Simulation summary

formula & method & remark & energy change on dissociation at 0 K [eV] \\
\hline
the gas-phase dissociation SnMe2(OMe)⁻ → SnMe(OMe)⁻ + CH3 & ωB97M-V//ωB97X-D3(BJ) & not checked against measurements & 2.54 \\